LAK predicts that the neutral point defect O_i in monoclinic ordered In0.5Ga0.5AlO3 (space group #8) (30-site supercell, all Δμ = 0 relative to the elemental phases) (remark: doubtful: it includes the strain energy of another functional's geometry) has an E_form of 2.20 eV.

GLLB-SC gives In substituting for Ga (site 1 of 3) in ScGa3Al2N6 (space group P3m1) (1 in 9) a theoretical maximum gap around the Fermi energy of 3.780 eV and a theoretical ε(lowest unoccupied) − ε(highest occupied) of 3.780 eV.

MS2 gives an ultrathin sheet of Ge3H (H → F in the outermost H layer) a theoretical direct band gap of 0.588 eV.

PBE+D3 gives B3 AlP (remark: doubtful: it includes the strain energy of another functional's geometry) an E_f of -0.70 eV/atom. In experiments on AlP (F-43m), the formation enthalpy is -164.4 kJ/mol (zincblende, 298.15 K).

vdW-DF-cx gives the (111) surface plane of cubic Cs2SnBr6 (12.5 Å thick) (remark: doubtful: it includes the strain energy of another functional's geometry) a γ_surf of 0.20 J/m2.

DFT-PBEsol gives tetragonal ScGaAlN3 (space group #107) an a-axis length of 3.048 Å, a unit cell dimension c of 12.61 Å, a crystal density of 5.205 g cm⁻³, an average nearest-neighbor distance of 2.030 Å and a minimum nearest-neighbour distance of 1.982 Å.

DFT-PBE predicts that the (001) surface plane of tetragonal Li2AgSn2 (space group #141) (5.0 Å thick) (remark: doubtful: it includes the strain energy of another functional's geometry) has a γ_surf of 0.92 J/m2.

DFT (r2SCAN) gives the (110) surface of tetragonal SiS2 (space group I-42d) (17.1 Å film) a conduction band minimum below the vacuum level of 4.21 eV.

r2SCAN+D3(BJ) gives an ultrathin sheet of monoclinic BiSb3Se6 (space group #8) (1-layer-thick film) a cleaving energy of 0.32 J/m2.

DFT-PBEsol predicts that KYS2 (space group R-3m) has a low-frequency dielectric constant of 11.9.

DFT (LDA) gives rhombohedral TiCrC2 (space group #166) (remark: doubtful: it includes the strain energy of another functional's geometry) an E_f of -0.45 eV/atom.

rev-vdW-DF2 predicts that MgP2SnS6 (space group C2) has a V/N of 22.7 Å³/atom.

GFN1-xTB (tight binding) gives monoclinic Al3GaNAs3 (space group #8) a V/N of 19.1 Å³/atom.

DFT (r2SCAN) gives orthorhombic MnWCoNi (space group #69) a D(E) averaged from about 0.4 eV below to about 0.4 eV above E_F of 0.983 states/eV per atom.

DFT-PBEsol predicts that hexagonal CuGa2SiN4 (space group #187) has an a-axis length of 3.190 Å and a unit cell dimension c of 9.340 Å.

PBE+D3(BJ) predicts that the (010) surface plane of monoclinic InGa2N3 (space group #8) (5.0 Å thick) (remark: doubtful: it includes the strain energy of another functional's geometry) has a γ_surf of 1.85 J/m2.

DFT (LDA) gives the (100) surface plane of orthorhombic CoNiB2 (space group #31) (4.5 Å thick) an E_vac − E_F of 5.48 eV.

hybrid DFT (HSE06) predicts that the (11-20) surface plane of trigonal ordered ZnS0.75Se0.25 (space group #156) (9.6 Å thick) has a theoretical direct band gap of 3.473 eV.

DFT (LDA) gives Cu3Au-type Au3Li (remark: doubtful) a D(E) averaged from about 0.2 eV below to about 0.2 eV above E_F of 0.249 states/eV per atom.

DFT (LDA) predicts that tetragonal ScTiN2 (space group #123) has a V/N of 9.9 Å³/atom.

DFT-PBE predicts that the (110) surface plane of tetragonal ordered Cd0.5Zn0.5Te (space group #122) (6.7 Å thick) has a conduction band minimum below the vacuum level of 3.57 eV.

DFT (r2SCAN) predicts that the (100) surface plane of C54 TiSi2 (space group #70) (4.8 Å thick) has a D(E) averaged from about 0.2 eV below to about 0.2 eV above E_F of 0.560 states/eV per atom.

DFT-PBEsol gives rhombohedral Y2Sc2InN5 (space group #160) a theoretical maximum gap around the Fermi energy of 0.523 eV and a theoretical ε(lowest unoccupied) − ε(highest occupied) of 0.523 eV.

vdW-DF-cx gives the neutral point defect Va_Cu (site 2 of 2) in hexagonal Cu6GaSn (space group #187) (24-site supercell, all Δμ = 0 relative to the elemental phases) (remark: doubtful: it includes the strain energy of another functional's geometry) an E_form of 0.74 eV.